{"formula": "MgTi2Sn", "sg": "P4/mmm", "case": "In substituting for Mg, 1 in 8", "xc": "r²SCAN+rVV10", "substitution energy [eV]": -0.43}
{"formula": "HfTi4Mo3Si8", "sg": "Pmm2", "case": "Ga substituting for Si (site 2 of 4), 1 in 16", "xc": "r2SCAN", "substitution energy [eV]": 0.00}
{"formula": "Y2Hf3Zn2", "sg": "R3m", "case": "Ga atom occupying a Zn lattice site (GaZn) (next to 4 Hf, 4 Y and 3 Zn), 1 in 8", "xc": "r²SCAN+SOC", "remark": "doubtful: it includes the strain energy of another functional's geometry", "substitution energy [eV]": -0.47}
{"formula": "LaRuFeP2", "sg": "I-4m2", "case": "Lu substituting for La, 1 in 5", "xc": "r²SCAN+SOC", "substitution energy [eV]": 0.95}